Ru(acac)2(CO)₂* → Ru(CH₃C(O)CHC(CH₂)O)(acac)(CO)₂* + H* on Ru(101̄5) with 5.9 NH nm⁻² preadsorbed, 1.69 nm² cell, acac: acetylacetonate by rev-vdW-DF2 (remark: this method missed its lab check on clean surfaces' barriers; the search may have missed a lower arrangement of the layer) => activation barrier from the adsorbed reactant 0.76 eV, energy of the transition state relative to the gas-phase reactant -1.48 eV
β-Si₃N₄, aluminum–magnesium complex (Al_Si–Mg_Si), lowest formation energy configuration for each q by DD-r²SCAN (remark: the supercell may bias an open shell's anisotropy; not checked against measurements) => slope of the formation energy with tensile biaxial strain in the (001) plane (charge 0) -386 meV/%, slope of the formation energy with tensile strain under uniaxial stress along [100] (charge 0, minimum over orientations) -219 meV/%, slope of the formation energy with tensile strain under uniaxial stress along [100] (charge 0, maximum over orientations) -56 meV/%
anatase TiO₂, scandium incorporated on the titanium sublattice (Sc_Ti), total magnetic moment 1 μB for q = 0 and 0 μB for q = -1 by HSE06 (remark: the same atoms are lower as another defect; such energies were too low in their lab check) => vertical emission energy if radiative (electron capture at charge 0) 1.39 eV
clean rutile SnO₂(110), ordered monolayer of the carboxylic acid C7HF5O2 (R-COOH → RCOO* + H*, R = pentafluorophenyl, H* on a surface anion), packing density 2.33 molecules/nm², 1 per supercell by rev-vdW-DF2 (remark: this kind of calculation missed its lab check; sensitive to the slab's thickness; such changes were mostly too negative) => change in work function on coating (the step in the vacuum level, with no band bending) -1.28 eV